HSE06 on r²SCAN geometries run on amorphous InGaZnO4 (cooled at 3 K/ps), O atom (bonded to 1 In, 1 Ga and 1 Zn at 1.83 to 2.10 Å) (the higher in coupling of 2 such), defect-free, quenched sample 1 (remark: such values missed their lab check; a learned potential made the glass) finished: quadrupole coupling C_Q of ¹⁷O = 5.09 MHz